{"compound": "non-crystalline Al2O3 with 7.2 surface OH groups per square nanometer", "system": "inhibitor layer of 2,2,6,6-tetramethyl-3,5-heptanedione (enol) (bound by Hthd + OH* → C11H19O2* + H2O), 1.11 nm² of surface per supercell", "method": "r2SCAN+rVV10", "remark": "this method missed its lab check on layers' densities and losses; one patch of a glass that a learned potential made; the slab has a lower form", "reaction energy per added molecule from 0 to 0.9 per nm² [eV]": -0.89, "reaction energy per added molecule from 0.9 to 1.8 per nm² [eV]": -0.83, "reaction energy per added molecule from 1.8 to 2.7 per nm² [eV]": 3.29}
{"compound": "CH3CH2CH* → CH3CH2C* + H* step on the Al-terminated γ-TiAl(110) slab", "method": "harmonic transition-state theory on optB88-vdW//rev-vdW-DF2", "remark": "the same calculation in rev-vdW-DF2 missed its lab check on barriers", "log10 kf(200 °C) in s⁻¹": 9.7, "log10 kf(300 °C) in s⁻¹": 10.3, "log10 kf(400 °C) in s⁻¹": 10.8, "log10(k_rev/s⁻¹) at 300 °C, per site at unit coverages": 5.7}
{"compound": "ZrSi2 (zirconium disilicide)", "space_group": "Cmcm", "system": "off-center substitutional Pt at the Zr site", "method": "RPBE + defect scattering theory", "remark": "not checked against measurements", "orientationally averaged specific residual resistivity (dilute limit) [μΩ cm per at.%]": 69.2}
{"compound": "2H-WS2 (P63/mmc) with P on 6.25% of the S sites (2.3×10²¹ cm⁻³)", "system": "bulk layered crystal, periodic array of neutral dopants, at the undoped r2SCAN+rVV10 lattice, no spin-orbit coupling", "method": "HSE06 on r2SCAN+rVV10 geometries", "remark": "this method missed its lab check", "conductivity effective mass of the undoped host with the same number of holes in the rigid-band model [mₑ]": 0.779, "unscreened plasma frequency ħω_p (rigid-band model of the undoped host, same hole density) [eV]": 2.02}
{"compound": "non-crystalline SiO2 with 4.1 surface OH groups per square nanometer", "system": "reaction [C4H10O3P]* + Ru(tmm)(CO)3 → [C4H10O3P]Ru(tmm)(CO)2* + CO (Ru(tmm)(CO)3 = tricarbonyl(trimethylenemethane)ruthenium) at a full inhibitor layer of butylphosphonic acid (bound by BuPO3H2 + OH* → PC4H10O3* + H2O; 3.4 per nm²), less one molecule per cell,, 1.45 nm² of surface per supercell", "method": "optB88-vdW//r2SCAN+rVV10", "remark": "not checked against measurements; an unconfirmed saddle; one patch of a glass that a learned potential made; the slab has a lower form", "apparent activation energy relative to the separated reactants [eV]": 0.69, "activation energy from the adsorbed state [eV]": 1.64}
{"compound": "gas-phase reaction SiH3Br → SiH2 + HBr", "method": "r2SCAN-D4//ωB97M-V", "remark": "the same calculation in ωB97M-V missed its lab check on main-group barriers; the saddle lies below the separated products", "enthalpy of activation at 298 K for a single step [kJ mol⁻¹]": 284.6}
{"compound": "the gas-phase ion-pair formation e⁻ + SiH3CH2SiH2Me → SiH3CH2SiHCH3⁺ (rearranged) + H⁻ + e⁻", "system": "parent molecule: 1,3-disilabutane", "method": "r2SCAN-D4//ωB97X-D3(BJ)", "remark": "not checked against measurements", "thermochemical threshold Eth(0 K) [eV]": 9.36}
{"compound": "three-coordinated Si dangling-bond site (all three neighbours O) near the interface of SiO2 on a Si(110) substrate, interface model 2", "system": "3.5 Å into the amorphous SiO2 from interface 1, total charge 0, reaction: Si• + H2 → Si-H + H", "method": "RPBE", "remark": "one path at one site in one model; the same calculation in HSE06 missed its lab check", "energy of the initial state with respect to the neutral dangling bond plus free H2 [eV]": 0.34, "apparent reaction barrier measured from the isolated neutral dangling bond and gaseous H2 [eV]": 1.09, "energy of the final state with respect to the neutral dangling bond plus free H2 [eV]": 0.92, "energy of the separated products relative to the separated reactants [eV]": 0.71}